compound; space group; functional; average DOS within approximately ±0.2 eV of the Fermi level [states/eV per atom]
Zr3GaO; Cmcm; HSE06; 0.386